[LAK on r2SCAN geometries] reduced-density amorphous InGaZnO4 (ρ = 5.24 g cm⁻³), Ga atom (bonded to 4 O; 2.98 Å from the defect) at interstitial H (charge +1; as a hydroxyl; nearest metals Ga at 2.5 Å, Zn at 2.7 Å, In at 2.9 Å, Ga at 3.0 Å and In at 3.0 Å) (remark: such values missed their lab check; a learned potential made the glass): ⁷¹Ga QCC (C_Q) = -22.1 MHz